First-principles data

formula	space group	system	method	remark	result
tetragonal ScRuAl5	P4/mmm	-	r2SCAN	-	volume 17 Å³ per atom
RbKTe5	Cm	-	PBEsol	-	density 4.935 g/cm³; mean distance to the nearest neighbour 3.107 Å; lattice constant a 11.14 Å; lattice constant b 8.992 Å; lattice constant c 5.807 Å; β of the conventional cell 118.1 °
Cr6In6P2N	C2/m	-	r2SCAN	-	mean distance from the Cr site to its first shell of neighbours 2.076 Å
Co2AuCu2In	P3m1	at 4 GPa	r2SCAN	-	density of states within about 0.2 eV of the Fermi level 0.721 states/eV per atom; spin polarisation near the Fermi level -58.63 %; largest spin moment on one atom 1.494 μB
SbIn3S6	P21/m	-	r2SCAN	-	formation energy -0.6 eV per atom
monoclinic CoRuSb2	P2_1/m	-	PBEsol	-	formation energy -0.2 eV per atom
hexagonal AuRhO2	P6_3/mmc	-	PBEsol+DMFT	-	largest lasting moment of a d shell in the paramagnet 0.000 μB; largest instantaneous moment of a d shell 1.009 μB
Sc3HfAg4	I4/mmm	I4/mmm order with 50% unlike pairs	AM05	doubtful: it includes the strain energy of another functional's geometry	formation energy -0.2 eV per atom
TiZnGa	P63/mmc	-	HSE12s	without LO-TO splitting	highest zone-center phonon 258 cm⁻¹
tetragonal PbSnMgSe3	I4mm	-	HSE06	-	formation energy -0.8 eV per atom
trigonal MgSnCl6	P312	-	PBEsol	-	hole mass (harmonic mean over directions) 0.985 m_e; shear modulus (Hill average) 19.00 GPa; Young's modulus (Hill average) 48.20 GPa; elastic constant C11 57.21 GPa; elastic constant C12 21.72 GPa
tetragonal Ba2Sc2P2O	I4/mmm	-	BLYP	-	density of states within about 0.2 eV of the Fermi level 0.617 states/eV per atom
URhSn5	P4/mmm	-	HSE06	-	density of states within about 0.2 eV of the Fermi level 0.553 states/eV per atom; spin polarisation near the Fermi level 13.60 %; largest spin moment on one atom 2.439 μB
orthorhombic SrFeRhAs2	F222	F222 order	PET-OMat-S (machine-learned potential)	-	formation energy -0.7 eV per atom
CoCu3Sn4	P-3m1	-	r2SCAN	-	volume 18 Å³ per atom
thortveitite-type Zn2V2O7	-	-	PBEsol	doubtful: it relaxed to a cell whose proportions differ from the given one's by over 8%	hole mass (harmonic mean over directions) 2.442 m_e
orthorhombic Hg2Sn2AsSb3	Fmm2	-	HSE06	-	density of states within about 0.4 eV of the Fermi level 0.080 states/eV per atom
monoclinic Mg2HgZnS4	Cm	+3% biaxial strain in the (010) plane	TASK	-	median energy of the optical transitions 7.904 eV
monoclinic NbSn2S3Te2Se	Cm	-	rVV10	-	formation energy -0.3 eV per atom
orthorhombic Zr2Ti4GeAs2	Amm2	at 3 GPa	PBEsol	-	density of states within about 0.2 eV of the Fermi level 0.580 states/eV per atom
tetragonal Co5NiCu	I4mm	-	EAM (force field)	-	volume 11 Å³ per atom
In2Sb2B3N7	Imm2	on the lattice of In2Al2B3N7	PBEsol	-	density of states within about 0.4 eV of the Fermi level 0.100 states/eV per atom
tetragonal BaIn6Sn2	P4/mmm	-	r2SCAN	doubtful	density of states within about 0.2 eV of the Fermi level 0.634 states/eV per atom
tetragonal GeCO4	I-4	-	optPBE-vdW	-	onset of strong absorption (10 per μm) 5.827 eV; reflectance at 589 nm 7.937 %; refractive index at 589 nm 1.784; extinction coefficient at 589 nm 0.000; refractive index at 193 nm 2.131; extinction coefficient at 193 nm 0.879